Calculated properties

Compound  Symmetry  Case  Functional  Remark  Result  observed
Pb2RbCsCl3IBr2  No. 25  -  PBEsol  -  electron effective mass 0.24 m_e  -
BiSbSe3  No. 160  2D slab, thickness of 3 layers  HSE06  -  calculated band gap 0.54 eV  -
Bi2GaScO6  No. 146  -  PBEsol  doubtful: it includes the strain energy of another functional's geometry  energy of mixing from ScBiO3 and GaBiO3 in the R3c structure -1.038 meV/atom  -
ZrNiSi2  Pmn21  (100) surface, 5.8 Å film  PBE  -  density of states within about 0.2 eV of the Fermi level 0.651 states/eV per atom  -
stishovite (SiO2)  -  (001) facet, 5.4 Å slab  PW91  -  ionization potential 7.60 eV  SiO2 (amorphous): ionisation energy = 9.4 eV
CuScSi  -  slab model of the (10-10) surface, thickness: approx. 11 Å, indexing: ordered cell  PBEsol  -  density of states within about 0.2 eV of the Fermi level 0.318 states/eV per atom  -
Ni  -  -  LDA (VWN)  -  magnetic moment 0.61 μB/atom  saturation moment per atom = 0.61 μB (fcc, 0 K)
Hg7RbK  No. 156  -  PBEsol  doubtful  lattice constant a 6.761 Å  -
Ge2BiSb3Se8  No. 8  -  PBEsol  -  density 5.985 g/cm³; mean distance to the nearest neighbour 2.625 Å; lattice constant a 12.59 Å; lattice constant b 5.680 Å; lattice constant c 11.47 Å; β of the conventional cell 114.0 °  -
Cu2SrO3  No. 65  neutral Vac_O defect (6-fold site), simulation box of 36 atoms  WC  -  density of states within about 0.4 eV of the Fermi level 0.337 states/eV per atom  -
Cu3InO2(100) slab  No. 3  4.5 Å slab  LDA  -  calculated band gap 0.18 eV  -
RhCuAl4  I422  Sn substituting for Al, 1 in 16  PBE  -  substitution energy 0.62 eV  -
B20 CoSi  No. 198  Zn_Si defect, 1/16 substitution  PBE  -  lattice constant a 4.444 Å; mean distance from the doped site to its 13 nearest neighbours 2.581 Å; change in volume per atom 0.944 %  -
t-ZrO2(100) slab  -  3.6 Å slab  r2SCAN  -  ionization potential 6.42 eV  -
SnAuLi2(110) slab  No. 216  4.6 Å slab  PBEsol  -  mean distance to the nearest neighbour 2.685 Å; distance between the film's outermost nuclei 2.706 Å; shortest distance between two atoms 2.654 Å  -
Ti2ZrPb3O9  No. 25  neutral Vac_O defect (site 5 of 6), simulation box of 30 atoms  PBE  -  calculated widest gap near the Fermi level 1.180 eV; calculated gap between filled and empty levels 0.753 eV  -
Cd3MgO4(010) slab  No. 38  12.9 Å slab  r2SCAN  -  calculated band gap 0.81 eV  -
wurtzite HgS  P63mc  (10-10) surface, 7.2 Å film  WC  -  electron affinity 4.53 eV  -
hexagonal WC  -  Se_C defect, -3% biaxial strain in the (0001) plane, 1/18 doping  LAK  doubtful: it includes the strain energy of another functional's geometry  substitution energy 5.20 eV  -
ZrHfSr2O6  No. 127  neutral Vac_Hf defect, simulation box of 40 atoms  PBE  -  net spin moment of the cell 3.998 μB; largest spin moment on one atom 0.388 μB  -
GaTe  -  neutral Te-on-Ga antisite in a sheet, 36-atom cell, Te-rich  PBE  -  formation energy 1.68 eV  -
TiSSe  No. 156  -  PBEsol  -  density of states within about 0.2 eV of the Fermi level 0.261 states/eV per atom; mean Fermi velocity 3.725 10⁵ m/s  -
Sb2Se2Te  -  2D slab  PBEsol+D3(BJ)  -  electron affinity 4.86 eV  -
Ge3Si5  No. 38  -  PBEsol  -  formation energy 0.01 eV/atom  -
gamma-P3N5(100) slab  -  6.5 Å slab  r2SCAN  -  mean distance to the nearest neighbour 1.620 Å; distance between the film's outermost nuclei 5.509 Å; shortest distance between two atoms 1.537 Å  -
O3-CoNaO2(11-20) slab  -  5.8 Å slab  PBE  -  electron affinity 3.36 eV  -
GaInTe2  No. 166  -  r2SCAN  -  density of states within about 0.4 eV of the Fermi level 0.403 states/eV per atom  -
GaAs  -  Fe_Ga defect, 1/27 substitution  PBE  -  lattice constant a 5.761 Å; mean distance from the doped site to its 4 nearest neighbours 2.420 Å; change in volume per atom -0.305 %  -
NiPtSi2(010) slab  No. 26  17.6 Å slab  LDA  doubtful: it includes the strain energy of another functional's geometry  surface energy 2.43 J/m2  -
Bi3SbS3Te3  Cm  -  r2SCAN+D3(BJ)  -  calculated band gap 0.77 eV  -
LiNa3C4  No. 25  -  PBE  -  static dielectric constant 8.2  -
Zr3HfO8  No. 115  Ta_Zr defect (site 2 of 2), 8.33% Ta substitution  PBE  doubtful: the moment doesn't fit the electron count, so bands are partly filled on this k-mesh  calculated widest gap near the Fermi level 3.856 eV; calculated gap between filled and empty levels 0.000 eV  -